compound & case & method & remark & result \\
\hline
gaseous AlMe2(tBu) & name: (tert-butyl)dimethylaluminium & ωB97M-V//ωB97X-D3(BJ) & the ion is at best metastable & Al 3p share of the extra electron's orbital in the relaxed anion 58 %; Al 3s share of the extra electron's orbital in the relaxed anion 14 %; H 1s share of the extra electron's orbital in the relaxed anion 7 %; C 2p share of the extra electron's orbital in the relaxed anion 6 %; share of the extra electron's orbital in the relaxed anion that lies outside the free atoms' occupied shells 12 %; root-mean-square radius of the extra electron's orbital in the relaxed anion 2.5 Å \\
gaseous AlH(NEt2) & name: (diethylamido)hydridoaluminium & ωB97M-V//ωB97X-D3(BJ) & - & Al 3p share of the extra electron's orbital in the relaxed anion 49 %; Al 3s share of the extra electron's orbital in the relaxed anion 33 %; H 1s share of the extra electron's orbital in the relaxed anion 11 %; root-mean-square radius of the extra electron's orbital in the relaxed anion 2.0 Å \\
gaseous Al(CF3)Cl2 & name: dichloro(trifluoromethyl)aluminium & ωB97M-V//ωB97X-D3(BJ) & - & Al 3p share of the extra electron's orbital in the relaxed anion 36 %; Al 3s share of the extra electron's orbital in the relaxed anion 32 %; Cl 3p share of the extra electron's orbital in the relaxed anion 15 %; share of the extra electron's orbital in the relaxed anion that lies outside the free atoms' occupied shells 9 %; root-mean-square radius of the extra electron's orbital in the relaxed anion 1.9 Å \\
gaseous AlH(NH2) & name: amidohydridoaluminium & ωB97M-V//ωB97X-D3(BJ) & - & Al 3p share of the extra electron's orbital in the relaxed anion 46 %; Al 3s share of the extra electron's orbital in the relaxed anion 34 %; H 1s share of the extra electron's orbital in the relaxed anion 12 %; share of the extra electron's orbital in the relaxed anion that lies outside the free atoms' occupied shells 5 %; root-mean-square radius of the extra electron's orbital in the relaxed anion 2.1 Å \\
gaseous AlH(NMe2) & name: (dimethylamido)hydridoaluminium & ωB97M-V//ωB97X-D3(BJ) & - & Al 3p share of the extra electron's orbital in the relaxed anion 49 %; Al 3s share of the extra electron's orbital in the relaxed anion 33 %; H 1s share of the extra electron's orbital in the relaxed anion 11 %; root-mean-square radius of the extra electron's orbital in the relaxed anion 2.0 Å \\
gaseous AlH2Br & name: bromodihydridoaluminium & ωB97M-V//ωB97X-D3(BJ) & - & Al 3p share of the extra electron's orbital in the relaxed anion 62 %; Al 3s share of the extra electron's orbital in the relaxed anion 17 %; H 1s share of the extra electron's orbital in the relaxed anion 8 %; Br 4p share of the extra electron's orbital in the relaxed anion 7 %; share of the extra electron's orbital in the relaxed anion that lies outside the free atoms' occupied shells 6 %; root-mean-square radius of the extra electron's orbital in the relaxed anion 2.1 Å \\
gaseous AlMe2(CH2SiMe3) & name: dimethyl(trimethylsilylmethyl)aluminium & ωB97M-V//ωB97X-D3(BJ) & the ion is at best metastable & Al 3p share of the extra electron's orbital in the relaxed anion 59 %; Al 3s share of the extra electron's orbital in the relaxed anion 13 %; H 1s share of the extra electron's orbital in the relaxed anion 7 %; C 2p share of the extra electron's orbital in the relaxed anion 4 %; share of the extra electron's orbital in the relaxed anion that lies outside the free atoms' occupied shells 11 %; root-mean-square radius of the extra electron's orbital in the relaxed anion 2.6 Å \\
gaseous AlMe(AsH3) & name: (arsine)(methyl)aluminium & ωB97M-V//ωB97X-D3(BJ) & more diffuse functions might bind the anion more; the ion is at best metastable & Al 3p share of the extra electron's orbital in the relaxed anion 68 %; H 1s share of the extra electron's orbital in the relaxed anion 16 %; As 4p share of the extra electron's orbital in the relaxed anion 10 %; share of the extra electron's orbital in the relaxed anion that lies outside the free atoms' occupied shells 6 %; root-mean-square radius of the extra electron's orbital in the relaxed anion 2.7 Å \\